* Nb2N in No. 162, solute Y atoms, rich limits from the elemental reference phases or the onset of spontaneous vacancy formation, neglecting secondary compound phases: r2SCAN (remark: this method missed its lab check) equilibrium activation energy of diffusion by Nb vacancies, from its most stable site (Nb-rich) 6.21 eV, equilibrium activation energy of diffusion by Nb vacancies, from its most stable site (N-rich) 4.63 eV
* Nb4N3 in I4/mmm, dissolved Os, rich limits set by the pure elements or spontaneous vacancies, ignoring other compounds: PBEsol on r2SCAN geometries (remark: the same calculation in r2SCAN missed its lab check) equilibrium activation energy of diffusion by Nb vacancies, from its most stable site (Nb-rich) 5.28 eV, equilibrium activation energy of diffusion by Nb vacancies, from its most stable site (N-rich) 3.24 eV
* NbC in No. 225, solute Pt atoms, rich limits from the elemental reference phases or the onset of spontaneous vacancy formation, neglecting secondary compound phases: optB86b-vdW on r2SCAN geometries (remark: the same calculation in r2SCAN missed its lab check; this route is in doubt) equilibrium activation energy of diffusion by Nb vacancies, from its most stable site (Nb-rich) 7.67 eV, equilibrium activation energy of diffusion by C vacancies, from its most stable site (Nb-rich) 3.09 eV, equilibrium activation energy of diffusion by Nb vacancies, from its most stable site (C-rich) 7.30 eV, equilibrium activation energy of diffusion by C vacancies, from its most stable site (C-rich) 3.22 eV